Computed values

[DFT-PBEsol] Zn₂SiMoO₇ (space group #8): reciprocal of the direction-averaged inverse hole effective mass = 1.998 mₑ
[PET-OMat-S (machine-learned potential)] smithsonite (ZnCO3) (space group R-3c), -2% biaxial strain in the (10-10) plane: E(ε) − E(0) = 5.196 meV atom⁻¹, ⟨σ∥⟩ (tension positive) = -4.244 GPa